First-principles data

According to PBE+D3(BJ), WSTe [R3m, no. 160] has an average volume per atom of 20.3 A^3/atom. According to DFT (PBE), Au2PbS3 [Cc, no. 9] (+1% [010] uniaxial strain, lateral dimensions fixed) has an average nearest-neighbor distance of 2.381 Å, a shortest Au nearest-neighbour distance of 2.296 Å and a maximum first-shell Au–neighbour separation r_max of 2.313 Å. At the DFT (PBE) level, ordered InAs0.25P0.75 [Cc, no. 9] shows a formation energy per atom of -0.23 eV per atom. According to DFT (PBE), a free-standing 2D crystal of ordered W0.5Mo0.5S2 (biaxially strained in plane by -1%) has an ionization energy of 5.76 eV.